Simulation summary

Crystal  Symmetry  Case  Functional  Result
rhombohedral Pb5Ru8O26  R-3m, rhombohedral  neutral O vacancy  r2SCAN meta-GGA  change in net magnetic moment per vacancy 1.1 μB
CdSb2O4  P42/mbc  -  r2SCAN meta-GGA  incompressibility 43 GPa
triclinic CrTe7O16  P1, triclinic  -  r2SCAN meta-GGA  volume 14 Å^3/atom
Na5In2Ga3O10  C2/m  -  HSE06 hybrid DFT  calculated energy gap 4.3 eV
triclinic Sr3Y8CuF32  P1, triclinic  -  r2SCAN meta-GGA  volume 13 Å^3/atom
orthorhombic Hf3CoPt2SnSb2  Imm2, orthorhombic  -  r2SCAN meta-GGA  shear modulus G 64 GPa; Young's modulus E 167 GPa
tetragonal Zn2AsI  I-42d, tetragonal  Li on the Zn site  the study of a defect (r2SCAN+rVV10, along one configuration coordinate)  acceptor emission bandwidth at RT 0.38 eV; Huang–Rhys parameter S of the defect center 20.0
rhombohedral La2SbTe  R-3m, rhombohedral  -  DFT-LDA  volume 32 Å^3/atom
triclinic GdAgHg7Cd3Te4Se8  P1, triclinic  -  r2SCAN+rVV10  ΔE_f -0.4 eV/atom
Li2Ca(CO3)2·2H2O  P21/c  -  r2SCAN+rVV10  E_exf per unit area 45.5 meV/Å²
orthorhombic PtSnTe  Pbca, orthorhombic  -  r2SCAN meta-GGA  volumetric mass density 10.26 g cm⁻³; energy relative to competing phases -97 meV per atom; E_coh per atom 4.31 eV/atom; total DOS at the Fermi energy 0.06 per eV per atom
trigonal Hg4Ti2Te3S  P-3m1, trigonal  -  r2SCAN meta-GGA  volume 27 Å^3/atom